First-principles data

[r2SCAN meta-GGA] Ag2GeS3SeZn [Cm, #8]: electronic contribution to the dielectric constant from r2SCAN = 7.04
[r2SCAN meta-GGA] trithiazyl trifluoride [R-3, #148]: electronic contribution to the dielectric constant from r2SCAN = 2.63
[r2SCAN meta-GGA] Sr2PbO4-type cadmium stannate: electronic contribution to the dielectric constant from r2SCAN = 4.69
[r2SCAN meta-GGA] As4MgSi2Zn [I-4, #82]: electronic contribution to the dielectric constant from r2SCAN = 9.89
[r2SCAN meta-GGA] barium pentatitanate [P21/c, #14]: electronic contribution to the dielectric constant from r2SCAN = 5.38
[r2SCAN meta-GGA] SrHf(BO3)2 [R-3]: electronic contribution to the dielectric constant from r2SCAN = 3.13
[r2SCAN meta-GGA] AgGa5S8 [F-43m]: electronic contribution to the dielectric constant from r2SCAN = 7.98
[r2SCAN meta-GGA] potassium trivanadate [P21/m, #11]: electronic contribution to the dielectric constant from r2SCAN = 4.22
[r2SCAN meta-GGA] Al8BiAs7 [F-43m]: electronic contribution to the dielectric constant from r2SCAN = 8.85
[r2SCAN meta-GGA] Sr3Ga3N5 [P-1]: electronic contribution to the dielectric constant from r2SCAN = 5.64
[r2SCAN meta-GGA] orthorhombic perovskite GaHoO3: electronic contribution to the dielectric constant from r2SCAN = 4.18
[r2SCAN meta-GGA] Tl2ZnSnS4 [I-42m]: electronic contribution to the dielectric constant from r2SCAN = 7.04
[r2SCAN meta-GGA] MgCdZn2Te4 [I-42m]: electronic contribution to the dielectric constant from r2SCAN = 6.92
[r2SCAN meta-GGA] chalcopyrite As2MgSn: electronic contribution to the dielectric constant from r2SCAN = 9.91
[r2SCAN meta-GGA] Sr6ScGa(BO3)6 [R-3]: electronic contribution to the dielectric constant from r2SCAN = 3.12
[r2SCAN meta-GGA] orthorhombic calcium hafnate: electronic contribution to the dielectric constant from r2SCAN = 4.09
[r2SCAN meta-GGA] indium vanadate [I41/amd, #141]: electronic contribution to the dielectric constant from r2SCAN = 4.44
[r2SCAN meta-GGA] sulfur [P3221, #154]: electronic contribution to the dielectric constant from r2SCAN = 5.49
[r2SCAN meta-GGA] Cd3Zn2TeSe4 [Imm2]: electronic contribution to the dielectric constant from r2SCAN = 6.86
[r2SCAN meta-GGA] K4O5U [P-1, #2]: electronic contribution to the dielectric constant from r2SCAN = 3.03
[r2SCAN meta-GGA] pseudowollastonite-type strontium metasilicate: electronic contribution to the dielectric constant from r2SCAN = 2.64
[r2SCAN meta-GGA] Bi2I4O13 [P212121, #19]: electronic contribution to the dielectric constant from r2SCAN = 4.67
[r2SCAN meta-GGA] Ca3La4O9 [Cc, #9]: electronic contribution to the dielectric constant from r2SCAN = 4.30
[r2SCAN meta-GGA] SbAs3Se6 [P21/m]: electronic contribution to the dielectric constant from r2SCAN = 15.58